r2SCAN+rVV10 run on free-standing ZrO2 slab (parent phase: tetragonal P42/nmc, orientation: (112), cation layers: 8), indexed with a = 3.6 Å, b = 3.6 Å, c = 5.2 Å, coverage of 5 H2O per 37 Å² on each surface (remark: not checked against measurements; the bare film is only metastable; it may have no barrier to the lower form; some molecules are loosely bound and turn easily; sensitive to the arrangement of H; only metastable) finished: ionization energy shift with respect to the bare film (referenced to the bulk band edge, average of both faces) = -1.08 eV
r2SCAN+rVV10 run on isolated slab with 8 metal-atom layers built from bulk ferroelectric Pca21 HfO2 in the (011) orientation, c as the polar axis, uptake of 5 H2O per surface in a 37 Å² cell (remark: not checked against measurements; the bare film is only metastable; some molecules are loosely bound and turn easily; sensitive to the arrangement of H) finished: ionization energy shift with respect to the bare film (referenced to the bulk band edge, average of both faces) = -0.09 eV